| Compound | Space group | Functional | Remark | Lowest optical-branch frequency at the BZ center (negative for an imaginary mode) [cm^-1] |
|---|---|---|---|---|
| tetragonal AgLa3Mg2 | P4/mmm, tetragonal | DFT-PBEsol | - | 57.31 |
| monoclinic Mo4S5Se2Te | Pm, monoclinic | PET-MAD-S 1.6+D3(BJ) (machine-learned potential) | - | 76.79 |
| HfZrCu3 | Cmcm | PET-MAD-S 1.6 (machine-learned potential) | - | 45.17 |
| YNi2Ge | P63/mmc | DFT-PBEsol | - | 84.76 |
| tetragonal Cr8Ru | I4/mmm, tetragonal | DFT-PBEsol | - | 158.6 |
| monoclinic Sb2Te5 | C2/m, monoclinic | MACE-MPA-0+D3(BJ) (machine-learned potential) | doubtful: it relaxed to a cell whose proportions differ from the given one's by over 8% | 11.15 |
| tetragonal CoGaMn | I4mm, tetragonal | DFT-PBEsol | - | 203.8 |
| SrPdZnGa2 | I-4m2 | PET-OMat-S (machine-learned potential) | - | 33.42 |
| tetragonal Co4Ge6Ti | I-42m, tetragonal | MACE-MPA-0 (machine-learned potential) | - | 65.54 |
| trigonal AcO6ScTe | P312, trigonal | DFT-PBEsol | - | 90.64 |
| Sc4HfPd5 | P4/mmm | PET-OMat-S (machine-learned potential) | - | 40.04 |
| rhombohedral Cd3HgS2Se2 | R3m, rhombohedral | DFT-PBEsol | - | 23.74 |
| tetragonal BiPd7Te2 | I4/mmm, tetragonal | DFT-PBEsol | - | 39.88 |
| monoclinic Cu2NiSn4 | C2/m, monoclinic | DFT-PBEsol | - | 73.42 |
| Ta3MoGa2C2 | P3m1 | DFT-PBEsol | - | 67.66 |
| NbCoGe | F-43m | DFT-PBEsol | - | 235.0 |